Mo7Ti (space group P4/mmm, tetragonal)
functional: r²SCAN
resistivity at 300 K of a square wire 8 nm wide in r2SCAN: 16.6 μΩ cm